With r2SCAN meta-GGA, we obtain for the (001) surface of Sr2Zn4InGe3 in P-4m2 (ending in half a plane of Zn over Sr and, on the other side, ending in half a plane of Zn over InGe) a surface energy averaged over both terminations of 0.95 J/m^2 and a mean direction-averaged surface stress (tensile positive) of 1.1 N/m.